Simulation summary

[rev-vdW-DF2] ZrTi3N4 (C2/m), Pb_Ti (site 1 of 2), 8.33% Pb doping: average DOS within approximately ±0.4 eV of the Fermi level = 0.378 states/eV per atom
[DFT (PBE)] ScTaInC (P-6m2), Pb substituting for In (next to 6 In and 6 Sc), 25% Pb: average DOS within approximately ±0.4 eV of the Fermi level = 0.338 states/eV per atom
[r2SCAN meta-GGA] PtAgCu2 (Pmm2), Mn_Cu (next to 2 Ag, 6 Cu and 4 Pt), 25% Mn doping: average DOS within approximately ±0.4 eV of the Fermi level = 0.316 states/eV per atom, degree of spin polarisation around E_F = -5.38 %, total magnetic moment per cell = 4.484 μ_B, largest local spin magnetic moment μ_spin = 4.080 μ_B
[r2SCAN meta-GGA] Zn3Al5 (P2/m), Sn_Zn (next to 8 Al and 4 Zn), substituted fraction x = 1/12 (remark: doubtful: the k-mesh, or the interpolation on it, may be too coarse): average DOS within approximately ±0.4 eV of the Fermi level = 0.317 states/eV per atom
[rVV10] Pt5S2Se8 (P1), V_S^{0} (site 1 of 2), supercell of 30 atoms: average DOS within approximately ±0.4 eV of the Fermi level = 0.289 states/eV per atom
[DFT-LDA] Ta6CN2 (P312), C_N^{0} (site 1 of 2), supercell of 27 atoms: average DOS within approximately ±0.4 eV of the Fermi level = 0.307 states/eV per atom
[PW91] Ti2GaAl (Pmmm), V_Ga^{0}, supercell of 32 atoms: average DOS within approximately ±0.4 eV of the Fermi level = 0.869 states/eV per atom
[revTPSS] MgCu2-type ZrW2, Sc_Zr, 12.5% Sc doping: average DOS within approximately ±0.4 eV of the Fermi level = 0.537 states/eV per atom
[DFT (PBEsol)] alpha-ditantalum carbide (P-3m1), V_Ta^{0}, biaxially strained by -1.5% in the (0001) plane, cell of 27 atoms: average DOS within approximately ±0.4 eV of the Fermi level = 0.388 states/eV per atom
[optB86b-vdW] Pt (platinum) (Fm-3m), H_i^{0}, supercell of 27 atoms: average DOS within approximately ±0.4 eV of the Fermi level = 1.393 states/eV per atom
[DFT-LDA] Sc2MnAlC (P4/mmm): average DOS within approximately ±0.4 eV of the Fermi level = 0.456 states/eV per atom
[PBE+D3(BJ)] NbWS4 (P-6m2), P substituting for S (next to 3 Nb), 1 in 16: average DOS within approximately ±0.4 eV of the Fermi level = 0.389 states/eV per atom
[DFT (PBE)] Pd4Al3Ge (R3), Sb substituting for Ge, 1 in 4 (remark: doubtful): average DOS within approximately ±0.4 eV of the Fermi level = 0.264 states/eV per atom
[optB88-vdW] TaSnSe4 (P-3m1), I_Se (next to 3 Sn), substituted fraction x = 1/16: average DOS within approximately ±0.4 eV of the Fermi level = 0.438 states/eV per atom
[r²SCAN+D3(BJ)] TaMoS3Se (P3m1): average DOS within approximately ±0.4 eV of the Fermi level = 0.324 states/eV per atom
[DFT (PBEsol)] Ca2CuO2Br2, S_Br in a sheet, substituted fraction x = 1/8: average DOS within approximately ±0.4 eV of the Fermi level = 0.173 states/eV per atom